r2SCAN gives Sc2Mg [I4/mmm] a mean Bader charge (Sc) of 0.58 e and a mean Bader charge (Mg) of -0.68 e. r2SCAN predicts that tetragonal Mn-Pt-Cu compound MnPt4Cu3 [I4/mmm] has a mean Bader charge (Mn) of 1.06 e, a mean Bader charge (Pt) of -0.54 e and a mean Bader charge (Cu) of 0.37 e. r2SCAN+U+rVV10 predicts that monoclinic rubidium sodium manganese bromide (RbNaMnBr4) [P21/m] has a mean Bader charge (Rb) of 0.86 e, a mean Bader charge (Na) of 0.89 e, a mean Bader charge (Mn) of 1.28 e and a mean Bader charge (Br) of -0.76 e. r2SCAN gives Ta3Ru2 [P4/mmm] a mean Bader charge (Ta) of 0.81 e and a mean Bader charge (Ru) of -1.21 e. r2SCAN gives orthorhombic ordered Ta0.5Nb0.5Pt [Cmmm] a mean Bader charge (Ta) of 1.18 e, a mean Bader charge (Nb) of 1.12 e and a mean Bader charge (Pt) of -1.15 e. r2SCAN+rVV10 gives rhombohedral RhBa8As3Br4 [R-3m] a mean Bader charge (Ba) of 1.32 e, a mean Bader charge (Rh) of -1.61 e, a mean Bader charge (As) of -1.84 e and a mean Bader charge (Br) of -0.86 e. r2SCAN gives ZrGa2Al [I-4m2] a mean Bader charge (Zr) of 1.19 e, a mean Bader charge (Ga) of -0.79 e and a mean Bader charge (Al) of 0.39 e. r2SCAN gives Rb6RuF12 [R-3] a mean Bader charge (Rb) of 0.91 e, a mean Bader charge (Ru) of 2.54 e and a mean Bader charge (F) of -0.67 e. r2SCAN+rVV10 gives orthorhombic C7H7I2N [Pbcn] a mean Bader charge (C) of 0.11 e, a mean Bader charge (H) of 0.04 e, a mean Bader charge (N) of -1.32 e and a mean Bader charge (I) of 0.12 e. r2SCAN gives Sc6Sn2CO [Fm-3m] a mean Bader charge (Sc) of 1.44 e, a mean Bader charge (Sn) of -2.30 e, a mean Bader charge (C) of -2.43 e and a mean Bader charge (O) of -1.59 e. r2SCAN predicts that La2MgPt3Ge4 [P-4m2] has a mean Bader charge (La) of 1.61 e, a mean Bader charge (Mg) of 1.56 e, a mean Bader charge (Pt) of -1.32 e and a mean Bader charge (Ge) of -0.21 e. r2SCAN gives orthorhombic La-Pd-Sn compound La2PdSn4 [Amm2] a mean Bader charge (La) of 1.47 e, a mean Bader charge (Pd) of -1.00 e and a mean Bader charge (Sn) of -0.49 e.